DFT results

compound & space group & theory & result \\
\hline
monoclinic As$_{2}$BiSc$_{6}$Se$_{3}$ & C2/m & DFT (r2SCAN) & elastic constant C$_{11}$ 164 GPa; elastic constant C$_{12}$ 35.5 GPa; elastic constant C$_{13}$ 38.2 GPa; elastic constant C$_{22}$ 147 GPa; elastic constant C$_{23}$ 61.4 GPa; elastic constant C$_{33}$ 142 GPa \\
La3Pt2Ge4 & C2/m & DFT (r2SCAN) & elastic constant C$_{11}$ 145 GPa; elastic constant C$_{12}$ 66.2 GPa; elastic constant C$_{13}$ 59.9 GPa; elastic constant C$_{22}$ 168 GPa; elastic constant C$_{23}$ 74.4 GPa; elastic constant C$_{33}$ 146 GPa \\
triclinic Ba$_{4}$N$_{4}$Zr & P$\bar{1}$ & DFT (r2SCAN) & elastic constant C$_{45}$ -0.9 GPa; elastic constant C$_{46}$ -0.2 GPa; elastic constant C$_{56}$ 0.2 GPa \\
MgRh3In2 & P-3m1 & DFT (r2SCAN) & elastic constant C$_{11}$ 274 GPa; elastic constant C$_{12}$ 108 GPa; elastic constant C$_{13}$ 96.9 GPa; elastic constant C$_{33}$ 292 GPa; elastic constant C$_{44}$ 70.5 GPa; elastic constant C$_{14}$ -14.7 GPa \\
β-moly disilicide & - & DFT (r2SCAN) & elastic constant C$_{11}$ 441 GPa; elastic constant C$_{12}$ 75.9 GPa; elastic constant C$_{13}$ 129 GPa; elastic constant C$_{33}$ 448 GPa; elastic constant C$_{44}$ 157 GPa \\
monoclinic C$_{12}$H$_{14}$CuN$_{4}$O$_{4}$ & P2$_{1}$ & r2SCAN+rVV10 & elastic constant C$_{46}$ 0.2 GPa \\
orthorhombic MgF$_{2}$ (magnesium difluoride) & Imma & DFT (r2SCAN) & elastic constant C$_{44}$ 2.2 GPa; elastic constant C$_{55}$ 22.1 GPa; elastic constant C$_{66}$ 11.9 GPa \\
tetragonal Ba$_{4}$InTe$_{5}$ & I4 & r2SCAN+rVV10 & elastic constant C$_{11}$ 64.5 GPa; elastic constant C$_{12}$ 19.3 GPa; elastic constant C$_{13}$ 10.2 GPa; elastic constant C$_{33}$ 67.6 GPa; elastic constant C$_{44}$ 9.3 GPa; elastic constant C$_{66}$ 16.9 GPa \\
monoclinic Ba$_{2}$CoO$_{6}$Ti & C2/m & r2SCAN+U & elastic constant C$_{44}$ 24.4 GPa; elastic constant C$_{55}$ 45.9 GPa; elastic constant C$_{66}$ 61.2 GPa; elastic constant C$_{15}$ 7.0 GPa; elastic constant C$_{25}$ 4.7 GPa; elastic constant C$_{35}$ 8.0 GPa \\
triclinic cupric tungstate & P$\bar{1}$ & DFT (r2SCAN) & elastic constant C$_{24}$ -21.7 GPa; elastic constant C$_{25}$ -22.1 GPa; elastic constant C$_{26}$ -56.3 GPa; elastic constant C$_{34}$ -28.3 GPa; elastic constant C$_{35}$ -47.6 GPa; elastic constant C$_{36}$ -13.3 GPa \\
triclinic C$_{12}$H$_{8}$CdN$_{2}$O$_{3}$S$_{2}$ & P$\bar{1}$ & r2SCAN+rVV10 & elastic constant C$_{44}$ 17.1 GPa; elastic constant C$_{55}$ 4.1 GPa; elastic constant C$_{66}$ 5.9 GPa; elastic constant C$_{14}$ 0.3 GPa; elastic constant C$_{15}$ -2.3 GPa; elastic constant C$_{16}$ 0.2 GPa \\
triclinic F$_{9}$O$_{3}$Ru$_{4}$ & P1 & DFT (r2SCAN) & elastic constant C$_{24}$ 19.0 GPa; elastic constant C$_{25}$ -1.6 GPa; elastic constant C$_{26}$ -6.0 GPa; elastic constant C$_{34}$ -8.1 GPa; elastic constant C$_{35}$ 5.0 GPa; elastic constant C$_{36}$ -1.2 GPa \\